Calculated properties

Formula & System & Method & Remark & Result \\
\hline
thermal Ru ALD on Ru(0001) (RuF5/purge/AlH3(N(CH3)3)/purge) & doses: 10 Pa for 2 s then 100 Pa for 10 s, with 5 s purges & a mean-field microkinetic model on r2SCAN+rVV10//rev-vdW-DF2 (worse than guessing on published processes) & this model missed its lab check; some by-products' volatility is assumed; no growth of Ru, with solid AlF3 favoured; that may be false, as this functional puts deposition too far uphill; not yet steady & net Ru growth per cycle (100 °C) 0.00 atoms/nm² \\
amorphous HfO2 with 6.7 OH/nm² & (benzene)(1,3-cyclohexadiene)ruthenium adsorbed, cell footprint 1.19 nm² & HSE06-D3(BJ)//r2SCAN+rVV10 & not checked against measurements; one patch of a glass that a learned potential made & molecular adsorption energy (negative if bound) -1.52 eV \\
substitutional defect Rh_Mo in an unsupported 2H-MoSe2 sheet one monolayer thick & - & r2SCAN+rVV10 & such values missed their lab check & transition level above valence band (0/-1) 1.37 eV; transition level below conduction band (0/-1) 0.20 eV; transition level relative to the vacuum level (0/-1) -4.21 eV; transition level above valence band (-1/-2) 2.09 eV; transition level below conduction band (-1/-2) -0.52 eV; transition level relative to the vacuum level (-1/-2) -3.49 eV \\
glassy GeO2 & reaction Ge-O + HF → Ge-F + H-O of one molecule with one Ge-O bond, scission of a representative 1.75 Å bond, with 4 O around the attacked germanium and 2 Ge subtending 132° at the leaving oxygen & r2SCAN+rVV10 & this method missed its lab check on reaction energies; a learned potential made the glass; the attacked bond doesn't fully break & reaction energy (from the free gas and the empty glass, negative if favourable) -0.27 eV \\
P substituting for Si at the coincidence interface of C54 TiSi2(001) with Si-terminated 3C-SiC(111) & 1 solute atom/0.59 nm², supercell matching 3:7 surface cells, rotation θ = 10.7°, ε(SiC) = 1.6%, 1%, with a < b < c & DFT (PBEsol) & the same calculation in r2SCAN missed its lab check; an idealized interface, with no sites tried inside the SiC; includes a transfer of charge that parted faces wouldn't have & Rice-Wang change in the work of separation per solute atom (negative if embrittling) (solute on the SiC fracture surface) -0.59 eV \\
amorphous Al2O3 with 7.2 OH per nm² & reaction [C2H3O2]* + WCl5 → Cl* + [C2H3O2]WCl4* at a full inhibitor layer of acetic acid (bound by AcOH + OH* → C2H3O2* + H2O; 5.4 per nm²), 1.11 nm² cell & r2SCAN+rVV10 & not checked against measurements; one patch of a glass that a learned potential made; other bonds change too; the reference layer relaxed to a lower form; the slab has a lower form & reaction energy (from the separated reactants to the adsorbed products) -0.43 eV \\
non-crystalline Ga-Zn oxide of metal composition Ga:Zn = 5:1 & Ga atom (bonded to 4 O; 3.56 Å from the defect) at interstitial H (charge -1; as H on metal; nearest metals Zn at 1.7 Å, Ga at 1.7 Å, Zn at 3.1 Å, Ga at 3.2 Å and Zn at 3.2 Å) & HSE06 on r2SCAN geometries & such values missed their lab check; a learned potential made the glass; usually not the lowest form at this charge; includes a lasting rearrangement of the glass; the sign means little, as η is near 1 & quadrupole coupling C_Q of ⁷¹Ga 16.0 MHz \\
bare β-Si3N4(0001) & etch step CH3Cl(g) → CH3 (on 1 N) + Cl (on 1 Si) (CH3Cl breaking its C-Cl bond), 1.50 nm² cell & ωB97M-V//r2SCAN+rVV10 & not checked against measurements; the surface is metastable, as it has a lower form & adsorption energy before reaction (negative if bound) -1.16 eV; reaction energy (from the separated reactants to the product) -2.71 eV \\